{"formula": "Cd3ZnS3Te", "sg": "No. 6", "case": "+0.5% biaxial strain in the (010) plane", "xc": "PBEsol", "remark": "without LO-TO splitting", "highest Γ-point phonon frequency [cm-1]": 299}